We ran r²SCAN on neutral interstitial Cu (Cu_{i}) in GaAl3P2As2 in R3m (supercell of 32 atoms) and found that its max. displacement of host atoms is 0.099 Å.
When a neutral Cu vacancy (V_{Cu}) in Y5Co2Cu in Fmmm (32-atom cell, μ_i = μ_i(pure element)) is calculated with HSE06 (remark: doubtful: it includes the strain energy of another functional's geometry), the formation energy E_f is 1.26 eV.
As measured, NaCl (Fm-3m) has an ionisation energy of 8.54 eV (photoelectric threshold). We ran HSE06@PBE on rock-salt sodium chloride(001) surface in Fm-3m (5.6 Å thin film) and found that its ionization potential is 7.86 eV.
We ran HSE06 on Hf substituting for Y in a sheet of Y2CI2 (1 in 14) (remark: doubtful) and found that its work function is 4.31 eV.
When Zr3IrNi2Zn3 in P-62m is calculated with r²SCAN, the unit-cell edge length a is 7.070 Å, the cell parameter along the c axis is 3.302 Å, the density ρ is 9.053 g/cc, the nearest-neighbor distance averaged over all atoms is 2.618 Å and the shortest interatomic distance is 2.557 Å.
When Sn replacing Pt (Sn_{Pt}) in Ca2PtNiN in P4/mmm (1-in-6 replacement) is calculated with PBEsol, the substitutional energy is 0.66 eV.
When Si substituting for Ge in Sc2CoAl4Ge2 in I4/mmm (1 in 8) is calculated with LDA, the electronic density of states near the Fermi level (within about 0.4 eV) is 0.316 states/eV per atom.
We ran r2SCAN+rVV10 on a sheet of CaSn2S5 in Pmmn (1 layer) and found that its cleaving energy is 0.24 J/m2.
When Si replacing Ge (Si_{Ge}) (5-fold site) in La3Pd4Ge4 in C2/m (1-in-12 replacement) is calculated with PET-MAD-S 1.6 (machine-learned potential), the substitutional energy is -0.20 eV.
When SnSi2Ge6C in Cm is calculated with PBEsol, the bulk modulus K is 78 GPa.
We ran HSE06 on neutral antisite Hf on the Rh sublattice (Hf_{Rh}) (site 2 of 3) in La2HfRh4Ge3 in P-4m2 (supercell of 30 atoms) and found that its electronic density of states near the Fermi level (within about 0.4 eV) is 0.478 states/eV per atom.
When CsK2Cr3Te6 in C2/m is calculated with MACE-MPA-0 (machine-learned potential), the volume is 31.5 Å3/atom.
When Ag replacing Pd (Ag_{Pd}) in merenskyite (palladium ditelluride) (1-in-9 replacement) is calculated with PBEsol, the substitutional energy is 1.13 eV.
When a neutral S vacancy (V_{S}) in Cs2Ni3S4 in Fmmm (36-atom cell, μ_i = μ_i(pure element)) is calculated with PBEsol, the formation energy E_f is 2.36 eV.
We ran r²SCAN on neutral antisite Zr on the Ta sublattice (Zr_{Ta}) in Zr3TaN4 in R-3m (32-atom cell, μ_i = μ_i(pure element)) and found that its formation energy E_f is -1.81 eV.
When Au replacing W (Au_{W}) in WO3 (tungsten trioxide) in P-42_1m (12.5% Au doping) is calculated with EV93 (remark: doubtful), the net spin magnetization integrated over the cell is 0.971 Bohr magnetons.